Simulation summary

formula & symmetry & case & functional & remark & result \\
\hline
amorphous In-Zn oxide (In:Zn = 2:1) & - & 24 Zn atoms, defect-free, quenched sample 3 & r2SCAN with semicore states & such values missed their lab check; a learned potential made the glass & mean size of the quadrupole coupling C_Q of ⁶⁷Zn (over all) 23.7 MHz; mean size of the quadrupole coupling C_Q of ⁶⁷Zn (over the 19 bonded to 4 O) 23.8 MHz; mean size of the quadrupole coupling C_Q of ⁶⁷Zn (over the 4 bonded to 5 O) 15.7 MHz \\
wurtzite AlN & - & Cr(Al), μ_tot(q = +1) = 2 μB, μ_tot(q = 0) = 3 μB & HSE06 & the carrier changes its orbital on the way; from an extrapolated curve; such barriers missed their lab check, and real ones can be far lower & classical capture barrier from the configuration-coordinate curves (electron capture at charge +1) 1.48 eV \\
reaction Rh(acac)(cod)* + O* → Rh(CH3C(O)CHC(CH2)O)(cod)* + OH* on Rh(211) & - & acac: acetylacetonate, cod: 1,5-cyclooctadiene & harmonic transition-state theory on r2SCAN+rVV10//rev-vdW-DF2 & the same calculation in rev-vdW-DF2 missed its lab check on barriers; the barrier may be too low, as DFT didn't follow the whole path; the barrier may be far too high, as the path may not begin at the reactant's lowest pose; the slab's lower magnetic state isn't used & log10 of the forward rate constant in s⁻¹ (200 °C, per site at unit coverages) 1.8; log10 of the forward rate constant in s⁻¹ (300 °C, per site at unit coverages) 3.7; log10 of the forward rate constant in s⁻¹ (400 °C, per site at unit coverages) 5.0; log10 of the backward rate constant in s⁻¹ (300 °C, per site at unit coverages) -2.3 \\
SiC & F4̄3m & biaxial tension, ε_xx = ε_yy, σ_zz = 0, z ⊥ (110) & PBEsol & - & mean in-plane true stress (at 12% biaxial strain) 41.8 GPa; mean in-plane true stress (at 14% biaxial strain) 44.0 GPa; mean in-plane true stress (at 16% biaxial strain) 45.2 GPa; mean in-plane true stress (at 18% biaxial strain) 45.4 GPa; mean in-plane true stress (at 20% biaxial strain) 44.7 GPa; mean in-plane true stress (at 22% biaxial strain) 43.2 GPa \\
silicon dangling bond with two Si neighbors and one O neighbor, near the interface between Si(001) and SiO₂ & - & 1.2 Å into the Si from interface 1, total charge 0, reaction: Si• + H2 → Si-H + H & LC-ωPBE & one path at one site in one model; the same calculation in HSE06 missed its lab check & reaction energy from separated reactants to separated products 0.79 eV \\
germanium (100)-(2×1) surface whose dimers each carry one OH and one H, with OH always on the same side of the row & - & etch step (*Ge)2(*GeH)Ge(OH) + HF(g) + HF(g) → (*Ge)2GeF(OH) + *GeH2 + HF(g) (HF breaking the Ge-Ge dimer bond, with a second HF as the proton's relay), at the Ge initially bonded to O at 1.80 Å and to Ge at 2.44, 2.45 and 2.51 Å, breaking its 2.51 Å bond, 1.28 nm² cell & r2SCAN+rVV10 & - & change in the cell's outward dipole (after the step, with any gaseous product gone, from the surface before the step) -0.04 e Å \\
baddeleyite-type HfO₂ & - & C(O)–Sn(Hf) pair, charge +1, spin 1/2, on the O site with 3 Hf at a mean 2.08 Å, about C1 symmetry, nucleus: O with 1 C at 1.41 Å and 2 Hf at 2.13 to 2.22 Å, 1.41 Å from the atom with the most spin & HSE06 & this charge is never the stable one & principal ¹⁷O hyperfine value (smallest in size) 5.30 MHz; principal ¹⁷O hyperfine value (middle in size) 7.33 MHz; principal ¹⁷O hyperfine value (largest in size) -33.0 MHz; core-polarization part of the isotropic ¹⁷O hyperfine coupling 9.28 MHz \\
antimony at the coincidence-lattice interface between the (111) face of Cu and the (0001) face of Ru & - & 0.72 nm² of interface per solute atom, supercell with 13:12 surface cells, rotation angle 16.1°, in-plane strains in Ru of -2.7% and -2.7% & PBEsol & not checked against measurements; an idealized interface, with no sites tried inside the Ru & segregation energy from a substitutional site in bulk Cu (negative if bound) (most stable site) -0.46 eV \\
gas-phase reaction WF6 + SiH3OH → W(OSiH3)F5 + HF & - & second reactant: a molecular model of a lone silanol, in its smallest model; surface modeled: silica & ωB97M-V//ωB97X-D3(BJ) & not checked against measurements & Gibbs energy of reaction at 100 °C and 1 bar -11.2 kJ/mol; Gibbs energy of reaction at 200 °C and 1 bar -9.8 kJ/mol; Gibbs energy of reaction at 300 °C and 1 bar -8.4 kJ/mol; Gibbs energy of reaction at 400 °C and 1 bar -6.9 kJ/mol \\
TiSi deposition via Ti(C₆H₆)₂(g) + SiH₄(g) → TiSi(s) + 2 C₆H₆(g) + 2 H₂(g) & - & - & ωB97M-V with measured sublimation enthalpies and rev-vdW-DF2's formation energy of the solid & this method missed its lab check & reaction enthalpy at 298 K -2.53 eV \\
BN & F4̄3m & La(B), defect charge +2, concentration 1e20 cm⁻³, carrier-phonon scattering not included & PBEsol (partly with r2SCAN force constants) + T-matrix and Boltzmann transport & the same calculation in r2SCAN missed its lab check on dopants that give free carriers; the defect's scattering is probably a little low; from a small supercell, whose images affect the defect strongly & reduction of the lattice thermal conductivity at 300 K 70 %; added thermal resistivity at 300 K 2.7 m K/kW \\
W(110) + 1.2 I/nm² (adsorbed on the bare surface) & - & removal of one surface atom as W(g), 0.85 nm² surface cell & r2SCAN+rVV10 & not checked against measurements; an upper bound & removal energy (at the easiest site found, with any ligands taken from the surface) 9.82 eV \\
decomposition step of surface-bound cyclic C(O)CCHCHCHCH to cyclic CCCHCHCHCH plus adsorbed O on Ir(100) & - & - & r2SCAN+rVV10//rev-vdW-DF2 & the same calculation in rev-vdW-DF2 missed its lab check & activation barrier from the adsorbed reactant 1.52 eV \\
amorphous oxide with a metal composition of In:Ga:Zn = 2:1:3 & - & O atom (bonded to 2 In and 2 Zn; 3.61 Å from the defect) at an O vacancy holding two H (charge 0; as two H on metals; the missing O was bonded to 3 In and 1 Zn; nearest metals In at 2.0 Å, In at 2.1 Å, Zn at 2.5 Å, In at 2.6 Å and Zn at 3.2 Å) & r2SCAN & such values missed their lab check; a learned potential made the glass & quadrupole coupling C_Q of ¹⁷O -1.53 MHz; field-gradient asymmetry η 0.70 \\
beta-Ga₂O₃ & - & Be(Ga), charge 0, spin 1/2, on the Ga site with 4 O at a mean 1.84 Å, about Cs symmetry, nucleus: O with 1 Be at 1.98 Å and 2 Ga at 2.09 Å, with the most spin & PBEsol on HSE06 geometries & - & isotropic ¹⁷O hyperfine coupling a -26.7 MHz; axial ¹⁷O hyperfine coupling b (A∥ = a + 2b) -96.7 MHz; quadrupole coupling eQVzz/h of ¹⁷O -8.70 MHz; net spin on the atom (in its Voronoi cell) 0.669 electrons \\
interstitially incorporated Mo in amorphous Sc₂O₃ & - & in the 0 charge state, mean over the most stable site of each cell & r2SCAN+rVV10 on r2SCAN geometries & not checked against measurements; a learned potential made the glass & solution energy (against bulk Mo) 3.73 eV; solution energy (against a free Mo atom) -2.26 eV \\
polar orthorhombic (Pca21) ZrO₂ with Ca on 6.25% of the cation sites and compensating vacancies on 3.12% of the O sites & - & polar-phase (001) in-plane lattice, ε_∥ = -2%, this phase in its lowest-energy epitaxial orientation, single quasirandom Zr₃₀Ca₂O₆₂ supercell & r2SCAN & not checked against measurements & shortest edge of the pseudocubic cell 4.999 Å; middle edge of the pseudocubic cell 5.134 Å; longest edge of the pseudocubic cell 5.301 Å \\
diamond cubic Si & Fd3̄m & Ga(Si)–Crᵢ pair, μ_tot(q = +1) = 4 μB, μ_tot(q = 0) = 5 μB & DD-r2SCAN & the carrier changes its orbital on the way; such barriers missed their lab check, and real ones can be far lower & Marcus capture barrier (hole capture at charge 0) 0.13 eV \\
6-layer MoS₂ film with layer sequence AbA BcB AbA BcB CaC AbA (anion sites in capitals, lettered from the bottom) & - & stacking written from the bottom layer up, anion sites capitalized & LDA & not checked against measurements & calculated band gap 0.7 eV \\
amorphous In-Ga-Zn oxide (In:Ga:Zn = 2:3:1) & - & O atom (bonded to 3 In and 1 Ga; 3.38 Å from the defect) at interstitial H (charge -1; as a hydroxyl; nearest metals Ga at 2.5 Å, In at 2.7 Å, In at 2.8 Å, In at 3.0 Å and Ga at 3.0 Å) & LAK on r2SCAN geometries & such values missed their lab check; a learned potential made the glass; it may ionize in a larger cell; metals trap two of the electrons, and in HSE06 such forms are almost never as stable as charge +1 & quadrupole coupling C_Q of ¹⁷O -3.21 MHz \\
magnesium-doped ZnS, hexagonal BN-like polymorph with planarity enforced, 33.3% cation-site doping & - & zero stress, one Zn₃₂Mg₁₆S₄₈ special quasirandom structure (SQS) & PBEsol & not checked against measurements & energy relative to the wurtzite phase 235.3 meV per formula unit \\
the aqueous cleavage of the Si-N bond of Si(OH)3-NHSiH3 (a cluster model of silicon nitride) by water & - & 1 further explicit water, in pure water, associative path & ωB97M-V/C-PCM//B3LYP-D4 & this method missed its lab check; the change with temperature is unreliable; ωB97M-V's Si-N barriers are far below those from measured etch rates & log10 of the Eyring rate per bond in s⁻¹ (80 °C, in pure water) -3.7; log10 of the Eyring rate per bond in s⁻¹ (160 °C, in pure water) -2.2 \\
BAs (F-43m) with Si on 1.56% of the As sites (5.7×10²⁰ cm⁻³) & - & periodic array of neutral dopants, at the undoped r2SCAN lattice, no spin-orbit coupling & LAK on r2SCAN geometries & not checked against measurements & Fermi level below the valence band edge 0.242 eV; Fermi level below the conduction band edge 1.916 eV \\
clean Cu(100) & - & C atom (in CO; bonded to O, and to 4 Cu of the surface) of reacted Mo(CO)6 (split into C5MoO5 (on Cu) and CO (on Cu)), surface coverage 0.99 nm⁻² & r2SCAN+rVV10 & other products may be lower & bond length C-O 1.19 Å; bond length C-Cu (to the surface) 2.10 Å; height above the adsorbate-free surface's top heavy atom 1.2 Å \\
gas-phase protolysis Ta((CH3)3CN)(N(CH3)2)3 + CH3CH(CH3)OH → Ta(CH3CH(CH3)O)((CH3)3CN)(N(CH3)2)2 + HN(CH3)2 & - & - & ωB97M-V//ωB97X-D3(BJ) & - & Eckart tunneling factor at the highest transition state (100 °C) 1; Eckart tunneling factor at the highest transition state (200 °C) 1; Eckart tunneling factor at the highest transition state (300 °C) 1; Eckart tunneling factor at the highest transition state (400 °C) 1 \\
a-GaZnO (Ga:Zn = 1:2) & - & O atom (bonded to 1 Ga and 3 Zn; 3.16 Å from the defect) at an O vacancy with one H 2.6 Å away (charge -1; as H on metal; the missing O was bonded to 4 Zn; the metals nearest to the vacant site are Zn at 1.5 Å, Zn at 1.6 Å, Zn at 1.8 Å, Zn at 2.1 Å and Zn at 3.5 Å) & r2SCAN & such values missed their lab check; a learned potential made the glass; metals trap two of the electrons, and in HSE06 such forms are almost never as stable as charge +1 & quadrupole coupling C_Q of ¹⁷O -2.12 MHz; field-gradient asymmetry η 0.66 \\
sapphire (Al₂O₃) & - & N(O), μ_tot(q = 0) = 1 μB, μ_tot(q = -1) = 0 μB & HSE06 & such values missed their lab check & relaxation energy (charge 0, from the geometry of charge -1) 1.47 eV; Huang Rhys factor (charge 0, from the geometry of charge -1) 20; effective phonon energy (charge 0, along the 0/-1 configuration coordinate) 65 meV; relaxation energy (charge -1, from the geometry of charge 0) 1.52 eV; Huang Rhys factor (charge -1, from the geometry of charge 0) 20; effective phonon energy (charge -1, along the 0/-1 configuration coordinate) 68 meV \\
aqueous conversion of [La(SO4)2(H2O)7]⁻ (capped square antiprismatic, singlet, ligand bound by 2 sulfuryl O) to [La(SO4)2(H2O)6]⁻ (capped square antiprismatic, singlet, ligand bound by 3 sulfuryl O) & - & balanced by liquid water; ligand, in any protonation state: sulfate & ωB97M-V/SMD//B3LYP-D4 with no outer waters & not checked against measurements & standard Gibbs energy change at 25 °C -7.0 kJ/mol \\
a-InGaO (In:Ga = 3:1) & - & O atom (bonded to 4 In; to 3 In without the defect; 3.73 Å from the defect) at an O vacancy with one H 3.7 Å away (charge -1; as H on metal; the missing O was bonded to 2 In and 1 Ga; the metals nearest to the vacant site are In at 2.0 Å, In at 2.0 Å, In at 3.4 Å, In at 3.4 Å and In at 3.5 Å) & LAK on r2SCAN geometries & such values missed their lab check; a learned potential made the glass; metals trap two of the electrons, and in HSE06 such forms are almost never as stable as charge +1 & quadrupole coupling C_Q of ¹⁷O -1.24 MHz \\
W–O bond scission in WO₂(OH)-OWO₂OH, a molecular model of WO₃, via acidic hydrolysis with H₃O⁺ in water & - & 1 M etchant, +4 explicit H2O, hydrolytic cleavage & ωB97M-V/SMD//B3LYP-D4 & this method missed its lab check; the change with temperature is unreliable; the vibrations don't confirm a saddle; the metal has fewer neighbors than in many solids, so may react far more easily than its film; the metal may hold too few waters; ωB97M-V's barriers on metals are below measured ones; forms with a further bridge, which can be much lower, were left out & Gibbs energy barrier at 80 °C (largest rise from the reactants or any minimum reached first) 42.5 kJ/mol; log10 of the Eyring rate per bond in s⁻¹ (80 °C, 1 mol/L of etchant) 6.6; Gibbs energy barrier at 160 °C (largest rise from the reactants or any minimum reached first) 43.3 kJ/mol; log10 of the Eyring rate per bond in s⁻¹ (160 °C, 1 mol/L of etchant) 7.7 \\
zinc-blende SiGe & F-43m & B on Si's site next to Sb on Si's site, an ordered alloy, charge 0, Cs symmetry & RPBE at r2SCAN's lattice & - & mean distance from B to 4 Ge neighbours (for the defect's B, 64-site cell, one k-point) 2.135 Å \\
clean β-Si₃N₄(0001) slab & - & C atom (bonded to 3 H and C; C-C 1.53 Å) of intact adsorbed GaEt3, surface coverage 0.67 nm⁻² & r2SCAN ΔSCF on r2SCAN+rVV10 geometries & its lab check passed, but had no case like this; the surface is metastable, as it has a lower form; partly dissociated, with a bond stretched by over 18%; at best metastable, as a reacted form is lower & core-level C 1s binding energy (from the vacuum level of the adsorbate-free surface, calibrated to one measured line) 290.71 eV \\